| Crystal | System | Method | Remark | Result |
|---|---|---|---|---|
| In-Ga-Zn oxide (amorphous, 2:3:1 metal atomic ratio) | metal with a share of the trapped electrons at an O vacancy holding one H (charge -1; with two electrons trapped on metals) | r²SCAN ΔSCF | not checked against measurements; a learned potential made the glass; without the cell's charged background, about 0.2 eV higher per unit of positive charge; some sites may ionize in a larger cell; some sites aren't minima in HSE06; some sites include a lasting rearrangement of the glass; most sites are probably less stable than at charge +1 | In 3d core-level shift (CLS) averaged over the 6 sites with 3 O as bonded neighbours and referenced to the mean In binding energy in the defect-free film -0.58 eV; In 3d core-level shift (CLS) averaged over the 14 sites with 4 O as bonded neighbours and referenced to the mean In binding energy in the defect-free film -0.37 eV; In 3d core-level shift (CLS) averaged over the 3 sites with 5 O as bonded neighbours and referenced to the mean In binding energy in the defect-free film -0.42 eV |
| HfO2 on In2O3 (both amorphous) | In atom (bonded to 5 O at 2.06 to 2.19 Å; 3.3 Å from the defect's centre; 1.3 Å into the amorphous In2O3 from the interface) at an O vacancy with 2 La in place of 2 Hf beside it (charge 0; 1.6 Å into the amorphous HfO2 from the interface) in a stack | PBEsol ΔSCF on HSE06 geometries | atoms' shifts narrowly missed their lab check; one small model of the interface; includes a wider rearrangement of the stack | In 3d chemical shift relative to the same atom in the absence of the defect 0.26 eV; initial-state component of the In 3d CLS vs. the same atom in the defect-free cell 0.29 eV; final-state component of the In 3d CLS vs. the same atom in the defect-free cell -0.03 eV |
| In-Ga-Zn oxide (amorphous, 2:1:3 metal atomic ratio) | In atom (with a share of the trapped electrons; neighbours O at 2.20, 2.28 and 2.45 Å; H at 2.43 Å; nearest metal Zn at 3.08 Å; 1.79 Å from the defect) at an O vacancy holding one H (charge -1; as H on metal; the missing O was bonded to 2 In, 1 Ga and 1 Zn; nearest metals In at 1.8 Å, In at 2.2 Å, Ga at 2.4 Å, Zn at 2.8 Å and Zn at 3.4 Å) | HSE06 ΔSCF on r²SCAN geometries | not checked against measurements; a learned potential made the glass; it may ionize in a larger cell; metals trap two of the electrons, and in HSE06 such forms are almost never as stable as charge +1; includes a lasting rearrangement of the glass; without the cell's charged background, about 0.2 eV higher per unit of positive charge | In 3d core-level shift (CLS) from the mean In binding energy in the pristine film -0.52 eV |
| In-Ga-Zn oxide (amorphous, 4:2:3 metal atomic ratio) | In atom (with a share of the trapped electrons; neighbours O at 2.08, 2.15 and 2.16 Å; nearest metal In at 2.83 Å; 4.87 Å from the defect) at interstitial H (charge -1; as a hydroxyl; nearest metals Zn at 2.4 Å, In at 2.7 Å, In at 2.8 Å, In at 2.8 Å and Ga at 3.4 Å) | r²SCAN ΔSCF | not checked against measurements; a learned potential made the glass; it may ionize in a larger cell; metals trap two of the electrons, and in HSE06 such forms are almost never as stable as charge +1; includes a lasting rearrangement of the glass; without the cell's charged background, about 0.2 eV higher per unit of positive charge | In 3d core-level shift (CLS) from the mean In binding energy in the pristine film -0.46 eV |
| amorphous indium-zinc oxide (1:1 In:Zn) | metal with a share of the trapped electrons at an O vacancy (charge 0) | LAK ΔSCF on r²SCAN geometries | not checked against measurements; a learned potential made the glass; some sites may ionize in a larger cell; some sites aren't minima in HSE06; some sites include a lasting rearrangement of the glass | In 3d core-level shift (CLS) averaged over the 6 sites with 5 O as bonded neighbours and referenced to the mean In binding energy in the defect-free film -0.28 eV |
| amorphous indium-zinc oxide (1:2 In:Zn) | In atom (neighbours O at 2.09, 2.17, 2.17, 2.17 and 2.39 Å; H at 1.92 Å; nearest metal Zn at 2.86 Å; 1.92 Å from the defect) at interstitial H (charge -1; as H on metal; nearest metals In at 1.9 Å, In at 2.0 Å, Zn at 2.8 Å, In at 2.9 Å and Zn at 3.1 Å) | r²SCAN ΔSCF | not checked against measurements; a learned potential made the glass; usually not the lowest form at this charge; without the cell's charged background, about 0.2 eV higher per unit of positive charge | In 3d core-level shift (CLS) from the mean In binding energy in the pristine film -0.27 eV |
| amorphous InGaZnO4 (cooled at 270 K/ps) | In atom (with a share of the trapped electrons; neighbours O at 2.09, 2.16, 2.23 and 2.49 Å; nearest metal In at 2.75 Å; 3.03 Å from the defect) at interstitial H (charge -1; as a hydroxyl; nearest metals Zn at 2.3 Å, Zn at 2.4 Å, In at 3.0 Å, Ga at 3.0 Å and In at 3.0 Å) | LAK ΔSCF on r²SCAN geometries | not checked against measurements; a learned potential made the glass; metals trap two of the electrons, and in HSE06 such forms are almost never as stable as charge +1; without the cell's charged background, about 0.2 eV higher per unit of positive charge | In 3d core-level shift (CLS) from the mean In binding energy in the pristine film 0.01 eV |
| amorphous indium-gallium oxide (1:1 In:Ga) | In atom (neighbours O at 2.05, 2.14, 2.20 and 2.42 Å; H at 1.74 Å; nearest metal Ga at 3.24 Å; 1.74 Å from the defect) at an O vacancy with one H 2.1 Å away (charge -1; as H on metal; the missing O was bonded to 2 In and 1 Ga; the metals nearest to the vacant site are Ga at 1.6 Å, In at 2.0 Å, In at 2.2 Å, In at 3.7 Å and Ga at 3.7 Å) | LAK ΔSCF on r²SCAN geometries | not checked against measurements; a learned potential made the glass; it may ionize in a larger cell; metals trap two of the electrons, and in HSE06 such forms are almost never as stable as charge +1; without the cell's charged background, about 0.2 eV higher per unit of positive charge | In 3d core-level shift (CLS) from the mean In binding energy in the pristine film -0.16 eV |